{"compound": "BiScS2", "space_group": "P3m1", "method": "r2SCAN+rVV10", "ε2^inter(3 eV)": 11, "ε2^inter(5 eV)": 6.3}
{"compound": "MgAu2Sb", "space_group": "P4/mmm", "method": "r2SCAN", "unscreened intraband plasma energy [eV]": 5.80, "minimum unscreened plasma energy over polarizations [eV]": 3.55, "lowest plasmon energy ħω_pl [eV]": 10.37, "fraction of incident sunlight absorbed by an opaque specimen [%]": 37, "daylight transmittance of a 10 nm film [%]": 14, "spectral extent of optical hyperbolicity [eV]": 0.05}
{"compound": "bismuth magnesium sulfide (Bi2MgS4)", "space_group": "R-3m, no. 166", "method": "r2SCAN", "band gap Eg neglecting spin-orbit coupling (r2SCAN) [eV]": 1.53}
{"compound": "thallium oxyfluoride", "space_group": "Pnma, no. 62", "method": "r2SCAN + spin-orbit coupling", "spin splitting ΔEVB [meV]": 0.00, "spin-splitting coefficient αVB [eV Å]": 0.00, "CB spin splitting [meV]": 0.00, "spin-splitting coefficient α for conduction electrons [eV Å]": 0.00}
{"compound": "LaPdSn4 intermetallic", "space_group": "Cmcm, no. 63", "method": "r2SCAN", "unscreened intraband plasma energy [eV]": 4.45, "minimum unscreened plasma energy over polarizations [eV]": 2.69, "lowest plasmon energy ħω_pl [eV]": 13.41, "Q_LSP (−ε′/ε″) at 633 nm": 0.28, "fraction of incident sunlight absorbed by an opaque specimen [%]": 34, "daylight transmittance of a 10 nm film [%]": 18}
{"compound": "As3P", "space_group": "Cmcm", "method": "r2SCAN", "ε2^inter(3 eV)": 20, "ε2^inter(5 eV)": 10}
{"compound": "K2NaRhCl6", "space_group": "P-3m1", "method": "r2SCAN+rVV10", "Vzz at the K nucleus [×10²¹ V/m²]": 0.61, "EFG asymmetry (K)": 0.00, "absolute value of eQV_zz/h at the potassium nucleus [MHz]": 0.890, "highest zero-field quadrupole resonance frequency of the K nuclei [MHz]": 0.445, "Vzz at the Na nucleus [×10²¹ V/m²]": -0.52, "EFG asymmetry (Na)": 0.00}
{"compound": "potassium mercury zinc bromide (K2HgZn2Br6)", "space_group": "P-1, no. 2", "method": "r2SCAN+rVV10", "formation energy from the elements [eV/atom]": -1.23}